Calculated properties

TaHfB<sub>4</sub> (No. 47) by SevenNet-l3i5 (machine-learned potential) => lowest zone-center optical phonon frequency (negative if imaginary) 112.0 cm^-1
Li6YLuP4 (C2/m) by r²SCAN+D3(BJ) (remark: doubtful) => electron effective mass 0.32 m_0
BiAsS<sub>3</sub> (No. 31) by vdW-DF2 => mean atomic volume 27.7 Å^3/atom
Ba<sub>3</sub>SiO (No. 74), at p = 1.5 GPa by r2SCAN => mean atomic volume 29.8 Å^3/atom
Sb<sub>4</sub>Se<sub>3</sub> (No. 166) by LDA => mean atomic volume 26.6 Å^3/atom
InSb<sub>2</sub>Te (No. 2), under biaxial strain of -1% in the (010) plane by PBEsol => mean atomic volume 28.9 Å^3/atom
GaFe<sub>5</sub> (No. 65), under biaxial strain of +1.6% in the (001) plane by MS-PBEl => magnetic moment 2.05 μ_B/atom
NbCsNa<sub>2</sub>O<sub>4</sub> (No. 121), under biaxial strain of -3% in the (001) plane by HISS => lowest zone-center optical phonon frequency (negative if imaginary) 87.85 cm^-1
Zr<sub>4</sub>C<sub>3</sub>P (No. 221) by HSE06 => computed band-gap energy 0.00 eV
Zr6Ni2ON (C2/m) by PET-OMAD-S (machine-learned potential) => mean atomic volume 15.7 Å^3/atom
LuSbO<sub>4</sub> (No. 88), using the LaSbO<sub>4</sub> cell parameters by HISS => lowest zone-center optical phonon frequency (negative if imaginary) 59.45 cm^-1
ordered Zn<sub>0.6</sub>Mg<sub>0.4</sub>S<sub>0.2</sub>Te<sub>0.8</sub> (No. 160) by SevenNet-l3i5 (machine-learned potential) => lowest zone-center optical phonon frequency (negative if imaginary) 28.20 cm^-1
BiSb<sub>5</sub>WO<sub>12</sub> (No. 1) by PBEsol => ⟨ε<sub>∞</sub>⟩ 6.167, static refractive index n(0) averaged over directions 2.483
MoCo2 (Immm), +1% biaxial strain in the (001) plane by PBEsol => average DOS within approximately ±0.2 eV of the Fermi level 1.302 states/eV per atom, Fermi-surface average of v<sub>F</sub> 2.774 10⁵ m/s, spin polarisation near the Fermi level -35.46 %, largest local spin magnetic moment μ<sub>spin</sub> 0.606 μB, elastic strain energy 3.545 meV atom⁻¹, average in-plane stress (tensile positive) 4.740 GPa
ZnNaCl<sub>3</sub> (No. 148) by r2SCAN => lowest zone-center optical phonon frequency (negative if imaginary) 73.07 cm^-1
ordered Zr<sub>0.5</sub>Ti<sub>0.5</sub>CoCuIn (No. 115), under biaxial strain of +1.6% in the (110) plane by r2SCAN => lattice parameter a 4.373 Å, cell parameter along the c axis 6.346 Å, volumetric mass density 8.401 g/cm³, mean nearest-neighbour distance 2.672 Å, minimum first-shell distance around In 2.641 Å, longest In bond length in the first coordination shell 3.173 Å
MgCaSi (No. 129) by PET-OMAD-S (machine-learned potential) => modulus of rigidity (Hill average) 37.75 GPa, modulus of elasticity (Hill average) 89.96 GPa, C11 106.3 GPa, C12 9.69 GPa, C13 28.46 GPa, C33 91.95 GPa
GaCaH<sub>5</sub> (No. 4) by BLYP+D3(BJ) => mean atomic volume 10.1 Å^3/atom
W<sub>3</sub>Mo<sub>2</sub>V (No. 123) by HSE06 => computed band-gap energy 0.00 eV
SnCr<sub>2</sub>NiO<sub>6</sub> (No. 146) by AM05 => magnetic moment 0.40 μ_B/atom
CsSbCl<sub>6</sub> (No. 148) by r²SCAN+D3(BJ)-ATM (remark: doubtful) => directional harmonic mean hole mass ⟨1/m<sub>h</sub>*⟩⁻¹ 3.175 m_0
GeSn<sub>2</sub> (No. 156), uniaxially strained by +3% along [0001] by revTPSS => computed band-gap energy 0.00 eV
InSrP (No. 156) by PET-OMat-S (machine-learned potential) (remark: without LO-TO splitting) => top zone-centre optical mode 231 cm^-1
AuAgZr (No. 107), using the TiAgAu cell parameters by HSE06 => computed band-gap energy 0.00 eV
SnPAsO6 (P312) by MACE-MPA-0 (machine-learned potential) => lowest zone-center optical phonon frequency (negative if imaginary) 32.10 cm^-1
Sr3Sc2Au2O5Se2 (I4/mmm) by PBEsol => mean atomic volume 16.5 Å^3/atom
In2Al2P3Sb (R3m), -1% biaxial strain in the (11-20) plane by PET-OMat-S (machine-learned potential) => elastic strain energy 2.041 meV atom⁻¹, average in-plane stress (tensile positive) -1.260 GPa
Tl2Au2Se3S (Amm2) by MACE-MPA-0 (machine-learned potential) (remark: without LO-TO splitting) => top zone-centre optical mode 291 cm^-1
Bi<sub>2</sub>SbAsSe<sub>2</sub>Te<sub>4</sub> (No. 6) by r²SCAN+rVV10 => heat of formation -0.22 eV per atom
Ni<sub>5</sub>CoPtFe (No. 123) by r2SCAN => lattice parameter a 3.570 Å, cell parameter along the c axis 7.165 Å, volumetric mass density 10.97 g/cm³, mean nearest-neighbour distance 2.491 Å
Na2InGaTe4 (I-42m) by HSE06 => computed E<sub>g</sub> (direct) 1.364 eV, directional harmonic mean hole mass ⟨1/m<sub>h</sub>*⟩⁻¹ 0.915 m_0
ordered Zn<sub>0.5</sub>Hg<sub>0.5</sub>S (No. 31), under biaxial strain of +0.75% in the (001) plane by Stillinger-Weber (force field) => mean atomic volume 24.7 Å^3/atom